OH-terminated α-cristobalite SiO2(101) bearing 4.9 single Si–OH groups per square nanometer, surface O atom (bonded to H, and to O of the adsorbate; accepting an H bond from O, donating an H bond to O; 0.1 Å above the adsorbate-free surface's top heavy atom) beside reacted atomic O (turned into HO2 (with OH from the slab, on Si)), 0.61 nm⁻² coverage; r²SCAN ΔSCF on r²SCAN+rVV10 geometries (remark: its lab check passed, but had no case like this; other products may be lower); initial-state component of the O 1s binding energy shift with respect to the substrate line: 1.63 eV